First-principles data

DFT (r2SCAN) run on InTl₄Y₅ (space group P4/mmm, No. 123) finished: V_zz at the In nucleus = -0.95 ×10²¹ V/m², In quadrupolar asymmetry parameter η_Q = 0.00, size of the In NMR quadrupolar coupling C_Q = 17.7 MHz, In NQR frequency ν_NQR (highest line) = 2.96 MHz
DFT (r2SCAN) run on GaMg₅Sc₆ (space group Cmmm, No. 65) finished: E_form = -0.15 eV per atom
hybrid DFT (HSE06) run on NpCsGeI₆ (space group C2, No. 5) finished: calculated electronic band gap = 3.20 eV
DFT (r2SCAN) run on Ti₂Na₂Sb₂O (space group I4/mmm, No. 139) finished: mass density = 4.65 g/cc